[rev-vdW-DF2//r2SCAN+rVV10] Si(100)-(2×1), with one H on each dimer atom, etch step (*Si)2(*SiH)Si• + Cl2(g) → (*Si)2(*SiH)SiCl + Cl(g) (the dangling bond taking Cl from Cl2), 1.18 nm² cell (remark: r2SCAN+rVV10 missed its lab check on barriers; semilocal DFT tends to lower or remove radicals' barriers): Ea (from the adsorbed state) = 0.02 eV
[RPBE//r2SCAN+rVV10] hydroxylated α-cristobalite SiO2(101) with 4.9 single silanols per nm², reaction O-Fe(C5H5)* + H2O → O-Fe(OH)* + CpH (co-reactant's ligand exchange; following O-H* + FeCp2 → O-Fe(C5H5)* + CpH; the grafted Fe is bonded to one O and one OH of the surface), A = 1.63 nm² per surface cell (remark: r2SCAN+rVV10 missed its lab check on barriers): kinetic barrier, largest minimum-to-TS energy rise = 0.82 eV, transition-state energy relative to the separated reactants = 0.37 eV, reverse barrier from an intermediate = 1.09 eV, overall energy barrier including desorption (largest rise from any state to a later one) = 0.93 eV
[HSE06-D3(BJ)//r2SCAN+rVV10] clean Ge(111)-(2×2) with adatoms, reaction In(CH3)3(g) → In(CH3)2* + CH3* (dissociative adsorption; In(CH3)2 goes to the Ge rest atom and CH3 to the Ge adatom) at an adatom and the nearest rest atom (bare Ge and bare Ge), A = 1.66 nm² per surface cell (remark: r2SCAN+rVV10 missed its lab check on barriers): Ea from the adsorbed state = 0.16 eV, transition-state energy relative to the separated reactants = -0.90 eV, reverse activation barrier Ea(rev) = 1.11 eV